First-principles data

bare (110)-oriented molybdenum surface, intact adsorbed SiH3Cl, surface coverage 0.89 nm⁻² by r2SCAN on r2SCAN+rVV10 geometries (remark: at best metastable, as a reacted form is lower) -> adsorbate-modified work function 4.80 eV
bare TiSi2 (001) substrate (C54 phase), reacted MoCl5 (split into Cl3Mo (on Si and Ti) and 2 × Cl (on Ti)), surface coverage 0.64 nm⁻² by r2SCAN on r2SCAN+rVV10 geometries (remark: the thin slab distorts; the surface is metastable, as it has a lower form; may be in another magnetic state; other products may be lower) -> adsorbate-modified work function 5.13 eV
1 ML H(fcc)/Ru(0001), intact adsorbed InCl3, surface coverage 0.99 nm⁻² by r2SCAN on r2SCAN+rVV10 geometries -> adsorbate-modified work function 6.37 eV